Calculated properties

| crystal | symmetry | case | expt. | theory | remark | maximum zone-center phonon frequency (no LO-TO splitting) [1/cm] |
|---|---|---|---|---|---|---|
| monoclinic NiTa5 | C2/m | - | - | PET-OMat-S (machine-learned potential) | without LO-TO splitting | 177 |
| monoclinic Be2S3TeZn2 | Cm | - | - | SevenNet-0 (machine-learned potential) | without LO-TO splitting | 491 |
| NiAs-type CrTe | P63/mmc | - | - | PBEsol | without LO-TO splitting | 229 |
| rhombohedral C3Si4Sn3 | R3m | - | - | PBEsol | without LO-TO splitting | 834 |
| tetragonal Fe2RhTa | I4/mmm | on the lattice of CrFe2Rh | - | PBEsol | without LO-TO splitting | 305 |
| orthorhombic HfPtSi | Pnma | - | - | r2SCAN | without LO-TO splitting | 398 |
| tetragonal O4Rb2Te | I4/mmm | - | - | HSE06 | without LO-TO splitting | 745 |
| Pb2CaMoO6 | C2/m | on the lattice of Ba2CaMoO6 | - | PBEsol | without LO-TO splitting | 727 |
| tetragonal NiRuW2 | I4/mmm | - | - | PBEsol | without LO-TO splitting | 253 |
| tetragonal CdNaPTe4 | I-4 | - | - | r2SCAN | without LO-TO splitting | 352 |
| rhombohedral Ba4HIN2 | R-3m | on the lattice of Ba4N2HBr | - | r2SCAN | without LO-TO splitting | 771 |
| rutile GeO2 | P42/mnm | - | highest zone-centre phonon 870 cm⁻¹ (rutile, B2g Raman) | B3LYP | without LO-TO splitting | 836 |
| HfN | P63/mmc | - | - | PBEsol | without LO-TO splitting | 667 |
| TaW2Mo3 | P4/mmm | - | - | PET-MAD-S 1.6 (machine-learned potential) | without LO-TO splitting | 238 |
| rhombohedral F6RhZn | R-3 | +2.4% biaxial strain in the (0001) plane | - | SevenNet-0 (machine-learned potential) | without LO-TO splitting | 588 |
| orthorhombic AsIn3P2 | Pmn21 | - | - | PET-OMAD-S (machine-learned potential) | without LO-TO splitting | 330 |
| RbAlSi | P-6m2 | - | - | GAM | without LO-TO splitting | 436 |
| Ga3AlSbAs3 | P3m1 | - | - | SevenNet-l3i5 (machine-learned potential) | without LO-TO splitting | 310 |
| rhombohedral La2O6PbSn | R3 | - | - | PBEsol | without LO-TO splitting | 554 |
| tetragonal Cl4Fr2I2Mn | I4/mmm | +0.5% biaxial strain in the (001) plane | - | r2SCAN | without LO-TO splitting | 341 |
| monoclinic CdSe7Y4 | Cm | on the lattice of MgY4Se7 | - | PBEsol | without LO-TO splitting | 230 |
| tetragonal Pt4Ru2Sc3Zr3 | I4/mmm | - | - | PBEsol | without LO-TO splitting | 268 |
| monoclinic CaClI | C2/m | - | - | r2SCAN+D3(BJ) | without LO-TO splitting | 243 |
| orthorhombic NbO4Sc | Cmc21 | +2.4% biaxial strain in the (001) plane | - | PBEsol | without LO-TO splitting | 928 |
| tetragonal GeSi4 | I-4m2 | - | - | GFN1-xTB (tight binding) | without LO-TO splitting | 439 |
| YAu2Si2 | I4/mmm | - | - | PET-MAD-S 1.6 (machine-learned potential) | without LO-TO splitting | 496 |
| tetragonal VW2 | I4/mmm | +1.5% shear strain between [001] and [110] | - | r2SCAN | without LO-TO splitting | 313 |
| monoclinic Hf2SSe5Sn | Cm | - | - | vdW-DF2 | without LO-TO splitting | 290 |
| rhombohedral InPd3Sr2 | R-3m | - | - | MACE-MPA-0 (machine-learned potential) | without LO-TO splitting | 186 |
| monoclinic InPdPt | C2/m | - | - | MACE-MPA-0 (machine-learned potential) | without LO-TO splitting | 168 |
| rhombohedral BaI6K2Sn | R3 | -1.6% uniaxial strain along [11-20] | - | MACE-MPA-0 (machine-learned potential) | without LO-TO splitting | 105 |
| ScZrZn6 | P-6m2 | - | - | PBEsol | without LO-TO splitting | 261 |